CuGaTeSe (I212121), Bi on Se's site / r2SCAN+rVV10, against HSE06's band edges / energy of the defect's acceptor level (E_VBM = 0) 0.32 eV / deepest defect level measured from the nearest band edge 0.32 eV
ordered In0.5Al0.5P (P-4m2, tetragonal), Be_{In} defect / a hydrogen-like model (on r2SCAN's band mass) (remark: a hydrogen-like estimate) / energy of the defect's acceptor level (E_VBM = 0) 0.06 eV / deepest defect level measured from the nearest band edge 0.06 eV